First-principles data

BaPtAs (space group P6_3/mmc)
functional: DFT-PBE
DOS near EF (about ±0.4 eV): 0.570 states/eV per atom

PdGe (space group P63/mmc)
functional: SCAN
DOS near EF (about ±0.4 eV): 0.424 states/eV per atom

NbWSeSTe2 (space group P3m1), 1 + 1 superlattice
functional: PBE+D3(BJ)
remark: doubtful
DOS near EF (about ±0.4 eV): 0.465 states/eV per atom

ordered PtGe0.5Si0.5 (space group Pmc2_1)
functional: DFT-PBE
DOS near EF (about ±0.4 eV): 0.265 states/eV per atom